DFT results

## ordered W0.5Mo0.5Se2 [Cm, No. 8], sheet, 1-layer-thick film
LDA results
EA: 4.03 eV